Calculated properties

AlMe2(OiPr) adsorbed on bare hexagonal La2O3(0001) (non-dissociative adsorption, θ = 0.83 nm⁻²) was studied in HSE06-D3//r2SCAN+rVV10 (remark: not checked against measurements; counts from the monomer, though the vapour can be largely dimers), where its adsorption energy (negative if bound) equals -3.45 eV.
The band of the antisymmetric Si-N stretch of N bonded to Hf and two Si (one mode per cell) at the reacting site after the step N-H* + HfBr4 → N-HfBr3* + HBr on β-Si3N4(0001) covered with NH2 (6.0 nm⁻²) and NH (6.0 nm⁻²) (computational cell 1.5 nm² in area) was studied in GGA-PBEsol (remark: not checked against measurements; the product may have lower forms; rough, from few k-points), where its infrared intensity (per cell, summed over both in-plane directions) equals 440 km/mol.
Interstitial N in Al8Mo3 [C2/m] (cell with β = 101°) was studied in RPBE (remark: not checked against measurements), where its formation energy relative to that of N's most stable site (extreme Al-rich limit, where a native defect costs no energy) equals 0.24 eV.
W on Si's site in zinc-blende SiGe [F-43m] (an ordered alloy, in its lowest form at each charge) was studied in HSE06 hybrid DFT (remark: the same atoms are lower as another defect; the spin is unsure; a charge isn't stable at this strain; not checked against measurements), where its transition level above the valence band top at -2% biaxial strain in the (001) plane in the most favourable orientation (0/-1) equals 0.891 eV and its transition level above the valence band top at +2% biaxial strain in the (001) plane in the most favourable orientation (0/-1) equals 0.842 eV.
Substitutional germanium on the phosphorus site (GeP) in InAl3P4 (indium aluminum phosphide) [P-43m] (atomically ordered alloy) was studied in HSE06 hybrid DFT (remark: not checked against measurements), where its highest stable charge equals 1 e and its lowest stable charge equals -1 e.
The reaction Zn(C2H5)2(g) → ZnC2H5* + C2H5* (dissociative adsorption) at two atoms of one trimer (bare As and bare As) on clean InAs(111)B(2×2) slab (slab model with a 1.92 nm² lateral cell) was studied in transition-state theory on HSE06-D3(BJ)//r2SCAN+rVV10 (remark: r2SCAN+rVV10 missed its lab check on barriers), where its log10 of the rate of crossing the barrier in s⁻¹ (from the gas at 1 Torr, per free site, 400 °C) equals 0.2, its log10 of the rate of crossing the barrier in s⁻¹ (from the gas at 1 Torr, per free site, 550 °C) equals 0.3, its log10 of the rate of crossing the barrier in s⁻¹ (from the gas at 1 Torr, per free site, 700 °C) equals 0.4, its log10 of the rate constant of crossing the barrier in s⁻¹ (from the adsorbed state, 400 °C) equals 6.5, its log10 of the rate constant of crossing the barrier in s⁻¹ (from the adsorbed state, 550 °C) equals 7.6 and its log10 of the rate constant of crossing the barrier in s⁻¹ (from the adsorbed state, 700 °C) equals 8.4.
An O atom (bonded to 3 In and 1 Zn; 3.66 Å from the defect) at an O vacancy holding one H (charge +1; as H on metal; the missing O was bonded to 3 In and 1 Zn; nearest metals In at 2.0 Å, Zn at 2.2 Å, In at 2.2 Å, In at 2.7 Å and Zn at 3.3 Å) in a-InZnO (In:Zn = 2:1) was studied in HSE06 on r2SCAN geometries (remark: such values missed their lab check; a learned potential made the glass), where its quadrupole coupling C_Q of ¹⁷O equals -1.92 MHz.
Within r2SCAN meta-GGA, an O atom (bonded to 4 In; 3.26 Å from the defect) at interstitial H (charge -1; as H on metal; nearest metals In at 1.7 Å, Ga at 2.6 Å, In at 2.8 Å, In at 3.0 Å and In at 3.4 Å) in a-InGaO (In:Ga = 2:1) (remark: such values missed their lab check; a learned potential made the glass; usually not the lowest form at this charge; includes a lasting rearrangement of the glass) is found to have a quadrupole coupling C_Q of ¹⁷O of 3.97 MHz and a field-gradient asymmetry η of 0.30.
SiH3N(CH3)2 adsorbed on Ni/Si-terminated NiSi(111) precovered with 8.6 CO per nm² (1.16 nm² cell) was studied in RPBE//rev-vdW-DF2 (remark: the same calculation in rev-vdW-DF2 missed its lab check on clean surfaces; the surface itself rearranges), where its adsorption energy (negative if bound) equals 0.37 eV.
Substitutional strontium on the gallium site (SrGa) in gallium nitride (charge +1, spin 1, about Cs symmetry, nucleus: N with 3 Ga at 1.96 to 1.99 Å and 1 Sr at 2.34 Å, with the most spin, mean of 2 alike) was studied in r2SCAN on HSE06 geometries (remark: in a test radical the isotropic part was over 25% off the all-electron value), where its isotropic ¹⁴N hyperfine coupling a equals 23.9 MHz and its axial ¹⁴N hyperfine coupling b (A∥ = a + 2b) equals 16.6 MHz.
Within HSE06 hybrid DFT, substitutional gold on the indium site (AuIn) in bixbyite indium oxide [Ia-3] (charge +1, spin 1/2, on the In site with 6 O at a mean 2.18 Å, about Ci symmetry, nucleus: In with 6 O at 2.12 to 2.27 Å, 3.38 Å from the atom with the most spin, mean of 2 alike) (remark: this charge is never the stable one; the sign means little, as η is near 1) is found to have a quadrupole coupling eQVzz/h of ¹¹⁵In of 83.7 MHz and a field-gradient asymmetry η of 0.99.
the aqueous-phase water attack that cleaves the Si-C bond of a low-k carbon-doped oxide model (the Si(OH)3-CH3 cluster) (no further explicit waters, etchant at 1 mol/L, an alternative to the lowest path found, dissociative path) was studied in PBE0-D3(BJ)/SMD//B3LYP-D4 (remark: this method missed its lab check), where its Gibbs energy barrier at 25 °C (largest rise from the reactants or any minimum reached first) equals 214.7 kJ/mol.
Within PBEsol on rescaled r2SCAN geometries, the V_C–F complex in ditungsten carbide [P-31m] (symmetry-distinct C site of lowest energy, 6 F–W and 1 F–C contacts, vacancy creation included, F2 gas and elemental C as reservoirs) (remark: not checked against measurements) is found to have a solution energy (without zero-point energy) of 0.61 eV and a solution energy (with zero-point energy from r2SCAN) of 0.63 eV.
Within HSE06 hybrid DFT, the aluminum-tantalum pair (AlZr–TaZr) in baddeleyite (zirconia) (charge -1, spin 1/2, about C1 symmetry, nucleus: O with 3 Zr at 2.14 to 2.26 Å and 1 Ta at 2.21 Å, 2.21 Å from the atom with the most spin) is found to have a principal ¹⁷O hyperfine value (smallest in size) of -1.34 MHz, a principal ¹⁷O hyperfine value (middle in size) of 4.65 MHz, a principal ¹⁷O hyperfine value (largest in size) of 6.55 MHz and a core-polarization part of the isotropic ¹⁷O hyperfine coupling of 0.10 MHz.
La,H-codoped monoclinic Hf0.5Zr0.5O2 (P21/c) with La on 6.25% of cation sites and H on 3.12% of anion sites (zero external stress, random alloy modelled by one Hf15Zr15La2O62H2 SQS) was studied in HSE06 hybrid DFT, where its mean static permittivity (at fixed strain) equals 18.8, its lowest principal static permittivity (at fixed strain) equals 15.9, its middle principal static permittivity (at fixed strain) equals 19.7 and its highest principal static permittivity (at fixed strain) equals 20.9.
Within HSE06 hybrid DFT, substitutional manganese on the molybdenum site (MnMo) in 3R-molybdenum disulfide (remark: less sure for a partly filled d or f shell; this method missed its lab check) is found to have a transition level above valence band (0/-1) of 0.57 eV and a transition level below conduction band (0/-1) of 0.73 eV.
An O atom (bonded to 4 In at 2.05 to 2.28 Å) in amorphous In-Ga-Zn oxide (In:Ga:Zn = 10:1:1) (defect-free, quenched sample 7) was studied in LAK on r2SCAN geometries (remark: such values missed their lab check; a learned potential made the glass), where its quadrupole coupling C_Q of ¹⁷O equals -2.99 MHz.
Within TASK, an As vacancy in the interfacial region between Al2O3 and the In-terminated InAs(001) substrate (2.0 Å deep in InAs, measured from interface 1 (upper cation-terminated (001) face of InAs against Al2O3), 4 In neighbours) (remark: one site in one model; one charge is only metastable; includes a wider rearrangement of the stack; the defect moves or rebonds away from this site; a charge may be bound only by the small cell; the same calculation in HSE06 missed its lab check) is found to have a transition level above valence band of InAs (0/-1) of 0.77 eV.
the reactant complex of the gas-phase abstraction Zn(C2H5)2 + CH3 → Zn(C2H4)(C2H5) + CH4 (doublet) was studied in ωB97X-D3(BJ), where its entropy at 298 K and 1 bar relative to the separated reactants equals -127.2 J/(mol K), its Zn-C distance (additional bond between the two reactants) equals 2.56 Å, its Zn-C Mayer bond order (additional bond between the two reactants) equals 0.25, its total Hirshfeld charge on the first reactant's atoms equals -0.07 e and its net spin population on the first reactant's atoms equals 0.17.
The reaction O-HfCl3* + H2O → O-HfCl2(OH)* + HCl (co-reactant's ligand exchange; following O-H* + HfCl4 → O-HfCl3* + HCl; the grafted Hf is bonded to one O and one OH of the surface) on non-crystalline InGaZnO4 with 6.9 surface OH per nm² (slab model with a 1.16 nm² lateral cell) was studied in r2SCAN+rVV10 (remark: one patch of a glass that a learned potential made; other bonds change too; the reference surface relaxed to a lower form; the saddle may be that of another motion), where its zero-point correction to the activation barrier (from the adsorbed state) equals -0.12 eV and its zero-point correction to the transition-state energy (relative to the separated reactants) equals 0.00 eV.
the gas-phase reaction Cu(hfac)(CNMe) → Cu(hfac) + CNMe (CNMe: methyl isocyanide, hfac: hexafluoroacetylacetonato) was studied in a collision-limit estimate on ωB97M-V//PBE0-D3(BJ) (remark: not checked against measurements), where its log10 of an upper bound on the high-pressure rate constant in s⁻¹ (200 °C) equals -2.1, its log10 of an upper bound on the high-pressure rate constant in s⁻¹ (300 °C) equals 1.4 and its log10 of an upper bound on the high-pressure rate constant in s⁻¹ (400 °C) equals 3.8.
the Si–O bond cleavage of Si(OH)3–OSi(CH3)3 by the F⁻ anion in aqueous solution (cluster model of a silylated oxide or low-k dielectric film) (3 additional explicit water molecules, 1 M etchant, associative mechanism) was studied in r2SCAN-D4/SMD//B3LYP-D4 (remark: this method missed its lab check), where its Gibbs energy barrier at 25 °C (largest rise from the reactants or any minimum reached first) equals 63.7 kJ/mol and its log10 of the Eyring rate per bond in s⁻¹ (25 °C, 1 mol/L of etchant) equals 1.6.
Lithium diffusing by the vacancy mechanism in nickel disilicide [Fm-3m] (replacing silicon, with a silicon-site vacancy as its partner) was studied in r2SCAN meta-GGA, where its Bader charge of Li (at the transition state) equals 0.84 e, its magnetic moment of Li (at the transition state) equals 0 μB, its relaxation volume (at the transition state) equals -9.4 Å³, its shortest Li-Ni distance (at the transition state) equals 2.44 Å and its shortest Li-Si distance (at the transition state) equals 2.60 Å.
Within binary-encounter-Bethe (BEB) theory on Hartree-Fock orbitals with an ωB97M-V threshold, gaseous GeH3(OMe) (name: methoxygermane) (remark: this method missed its lab check) is found to have a peak total electron-impact ionization cross section of 8.61 Å².